Simulation summary

With r²SCAN+rVV10 on r²SCAN geometries, we obtain for one impact of a neutral 6.8 eV Xe atom on clean Pt(111) surface (incident at 30° from the normal, on a line that passes 0.92 Å from Pt at the top and 1.86 Å from Pt at the top, slab at 0 K, at the moment of the greatest force on the projectile) (remark: not checked against measurements; one trajectory, not a mean) a P.E. w.r.t. the resting slab and a non-interacting projectile of 3.50 eV.

Calculations on Al_Zr-V_Zr pair in intermetallic Al<sub>3</sub>Zr (I4/mmm) (D023 structure) with r²SCAN + transition-state theory with r²SCAN vibrations (remark: this method missed its lab check on diffusion in compounds; a lower path may exist) yield a lg D of the defect itself, ⊥ c, 300 °C, D in cm² s⁻¹ of -31.4.

With r²SCAN, we obtain for O at the Σ3 (112)[1-10] symmetric tilt grain boundary in fcc Rh (substituting for Rh 0.2 Å from the boundary plane, one solute atom per 0.71 nm²) (remark: this method missed its lab check; the solute relaxes over 1 Å off that site) an E<sub>seg</sub> relative to an interstitial site in bulk Rh (negative if bound) of -0.60 eV.

Calculations on an O atom (bonded to 2 In and 2 Zn at 2.05 to 2.19 Å) in amorphous In-Ga-Zn oxide (In:Ga:Zn = 5:1:3) (defect-free, quenched sample 1) with r²SCAN (remark: such values missed their lab check; a learned potential made the glass; the sign means little, as η is near 1) yield a ¹⁷O quadrupolar coupling constant C_Q of 2.45 MHz and a η<sub>Q</sub> of 0.93.

With r²SCAN-D4//PBE0-D3(BJ), we obtain for the gas-phase reaction SnCl3I → SnCl2I + Cl a bond strength as the dissociation enthalpy at T = 298 K of 332.2 kJ mol⁻¹.

With r²SCAN+rVV10//rev-vdW-DF2, we obtain for Ta(CH<sub>3</sub>)<sub>3</sub>Cl<sub>2</sub>* + H* → Ta(CH<sub>3</sub>)<sub>3</sub>Cl* + HCl* on Al-terminated Al<sub>3</sub>Ta(110) (remark: the same calculation in rev-vdW-DF2 missed its lab check; an adsorbed state has a lower form, perhaps behind a barrier; only an estimate, as no saddle converged) a barrier height from the separately adsorbed reactants of 0.65 eV.

With r²SCAN, we obtain for a-Ga<sub>2</sub>O<sub>3</sub>:H_i (charge -1, as a hydroxyl whose O is bonded to Ga at 1.88 Å, Ga at 2.08 Å, with the next O 2.3 Å from H) (remark: a learned potential made the glass; this method's wavenumbers just missed their lab check) a harmonic O-H stretching frequency of 3708 cm-1, a d(O–H) of 0.968 Å and a H Bader charge of 0.59 e.

Calculations on the reaction Si(nPr)Cl3 → SiC3H7* + Cl* + Cl* + Cl* (in which further bonds part too; Si(nPr)Cl3 = trichloro(propyl)silane) on clean Mo(110) surface (1.12 nm² cell, gas at 10 Pa) with transition-state theory on rev-vdW-DF2//r²SCAN+rVV10 (remark: this method missed its lab check on sticking probabilities; an upper limit; no saddle was found) yield a log10 of the reactive sticking coefficient at 250 °C of 0.0.

Calculations on La-doped wurtzite ZnO with La on 12.5% of cation sites and charge-compensating vacancies on 6.25% of cation sites (stress-free, one quasi-random Zn39La6O48 cell) with r²SCAN+rVV10 (remark: not checked against measurements) yield a cell parameter a of 3.286 Å and a cell length c of 5.262 Å.

Calculations on gaseous SnFBr3 (name: tribromofluorotin) with binary-encounter-Bethe (BEB) theory on Hartree-Fock orbitals with an ωB97M-V threshold (remark: not checked against measurements) yield a total electron ionization (EI) cross-section maximum of 14.6 Å² and an electron energy E<sub>max</sub> at peak ionization cross section of 68 eV.

With PBE0-D3(BJ), we obtain for the gas-phase reaction WO2(OtBu)2 → WO2(OtBu) + OtBu a length of the W-O bond to the dissociating ligand before dissociation of 1.856 Å, a total Mayer-Wiberg bond order to the leaving ligand of 0.92, an inverse compliance constant of the breaking bond of 449 N/m, a QTAIM charge of the leaving ligand in the reactant of -0.52 e and an electronic bond dissociation energy without fragment relaxation of 484 kJ mol⁻¹.

With r²SCAN, we obtain for a Zn atom (bonded to 3 O and 1 H; to 3 O without the defect; 1.83 Å from the defect) at interstitial H (charge -1; as H on metal; nearest metals Ga at 1.7 Å, Zn at 1.8 Å, Ga at 3.1 Å, In at 3.4 Å and In at 3.5 Å) in underdense amorphous InGaZnO<sub>4</sub> of density 4.75 g/cm³ (remark: such values missed their lab check; a learned potential made the glass; usually not the lowest form at this charge; the sign means little, as η is near 1) a zinc-67 quadrupolar coupling C_Q of 49.2 MHz and a η<sub>Q</sub> of 0.90.